DFT results

## C₃S₂Cl₄ in P1̄, no. 2
vdW-DF2 results
ΔE_f: -0.04 eV per atom

## LiCo₂Mn₃O₈ in C2/m, no. 12, element: Mn
PBEsol+U+V results
average linear-response Hubbard U: 7.29 eV
linear-response inter-site V averaged over the ligands: 1.07 eV
PBEsol+U+V d-orbital weight at the VBM: 27 %

## CeNiAs in P6₃/mmc, no. 194
r²SCAN results
ΔE_f: -1.14 eV per atom

## Li2ZnGeO4 in Pc
HSE06 results
total magnetic moment per atom: 0.00 μB/atom

## LiB (lithium monoboride) in P6/mmm, no. 191
r²SCAN+rVV10 results
atomic volume: 11.3 Å^3/atom

## K₂SnTe₅ in I4/mcm, no. 140
r²SCAN+rVV10 results
total magnetic moment per atom: 0.00 μB/atom

## RbV₂HTe₂ in P4/mmm, no. 123
r²SCAN+rVV10 results
ΔE vs. competing phases: -62 meV/atom

## SrSn2ICl5 in Ama2
r²SCAN+rVV10 results
ΔE vs. competing phases: 15 meV/atom

## PdBrCl in Pc, no. 7
r²SCAN+rVV10 results
calculated smallest direct bandgap minus fundamental bandgap of an isolated layer: 0.26 eV
monolayer ionization potential: 6.44 eV
vacuum-level shift from one side of a freestanding layer to the other: 0.64 eV
calculated bandgap difference ΔE_g (isolated layer minus bulk crystal): 0.46 eV
net magnetic moment per unit area of a freestanding monolayer: 0 μB per nm²

## Th₃Ni₃Sb₄ in I4̄3d, no. 220
r²SCAN+rVV10 results
density ρ: 10.28 g/cm3
ΔE vs. competing phases: -190 meV/atom
atomisation energy per atom: 5.51 eV per atom

## LaCuOSe in P4/nmm
r²SCAN results
density ρ: 6.81 g/cm3
ΔE vs. competing phases: -41 meV/atom
atomisation energy per atom: 5.52 eV per atom

## Rb₂LiLuF₆ in R3̄m, no. 166
HSE06 results
total magnetic moment per atom: 0.00 μB/atom

## K3Fe4Ni2As6 in C2/m
r²SCAN results
ΔE_f: -0.39 eV per atom

## NaFeO₂ (sodium ferrite) in Pna2₁, no. 33
PBE+U results
density ρ: 3.27 g/cm3
experiment: density = 3.36 g/cm³ (β, orthorhombic, calculated from X-ray cell)

## CsCuScSe3 in Cmcm
r²SCAN+rVV10 results
total magnetic moment per atom: 0.00 μB/atom

## Rb2NiF4 in I4/mmm
r²SCAN+U fit to orders results
magnon bandwidth W from a fit to the energies of magnetic configurations: 43 meV
θ_CW (fit to energies of magnetic configurations): -174 K
magnon velocity from energy mapping: 19.1 km s⁻¹
T_N^MF (total-energy mapping): 169 K

## La2DyCuS5 in Cmc21
PBE results
ΔE_f: -1.86 eV per atom

## SrMgMn2Ge2 in P4/nmm
r²SCAN results
highest magnetic moment on any atom: 4.04 Bohr magnetons
saturation magnetisation μ_0M_s: 0.00 T
energy by which FM order is favored over the best competing order: -270 meV per magnetic atom

## Li₃RhZn₂ in P4/mmm, no. 123, spin polarization neglected
r²SCAN results
atomic volume: 15.9 Å^3/atom

## Cs₂TiO₃ (cesium metatitanate) in Cmcm, no. 63
HSE06 results
calculated energy band gap: 5.11 eV

## BeMoN2 in Pnnm
r²SCAN results
total magnetic moment per atom: 0.00 μB/atom

## YBi₃O₆ in R3̄, no. 148
r²SCAN results
total magnetic moment per atom: 0.00 μB/atom

## La3Ir9Ge4Si2 in P-62m
r²SCAN results
atomic volume: 17.4 Å^3/atom

## PaPtGa in P-62m
PBEsol results
ΔE_f: -0.83 eV per atom

## Rb2MnO3 in Cmcm
r²SCAN+U results
highest magnetic moment on any atom: 2.41 Bohr magnetons
saturation magnetisation μ_0M_s: 0.00 T
energy by which FM order is favored over the best competing order: -12 meV per magnetic atom

## Mn2Co4GaSi in P4/mmm
r²SCAN results
total magnetic moment per atom: 1.14 μB/atom

## kesterite copper zinc silicon sulfide
r²SCAN results
ΔE_f: -0.68 eV per atom

## Yb₃ZrF₁₀ in Cmcm, no. 63
PBE0 results
total magnetic moment per atom: 0.00 μB/atom

## Mn2BiSb in P-6m2
r²SCAN with spin-orbit coupling in second variation results
orbital magnetic moment of the most magnetic atom (r2SCAN): 0.042 Bohr magnetons

## KSbS₃ in Amm2, no. 38
r²SCAN+rVV10 results
total magnetic moment per atom: 0.00 μB/atom

## ZnFeOCl₃ in P4̄m2, no. 115
r²SCAN+U+rVV10 results
calculated energy band gap: 2.00 eV

## K₂SnBr₆ (potassium hexabromostannate) in P3̄1m, no. 162
HSE06 results
calculated energy band gap: 2.83 eV